According to DFT (r2SCAN), MgMnCo2 (space group P4/mmm) has a density of states within about 0.2 eV of the Fermi level of 0.835 states/eV per atom, a mean Fermi velocity of 2.412 10⁵ m/s, a spin polarisation near the Fermi level of -12.62 % and a largest spin moment on one atom of 2.591 μB.
At the hybrid DFT (HSE06) level, MnPt5 (space group Cmmm) shows a density of states within about 0.2 eV of the Fermi level of 0.458 states/eV per atom, a spin polarisation near the Fermi level of 14.32 %, a shear modulus (Hill average) of 94.07 GPa, a Young's modulus (Hill average) of 248.8 GPa, a largest spin moment on one atom of 4.357 μB and a Poisson's ratio (Hill average) of 0.322.
At the DFT (r2SCAN) level, Sc2Au3Cu (space group P4mm) shows a volume of 17.5 Å³/atom.
According to MACE-MPA-0 (machine-learned potential), CaH4O2BrCl (space group Cm) (remark: doubtful; without LO-TO splitting) has a highest zone-center phonon frequency of 3497 cm-1.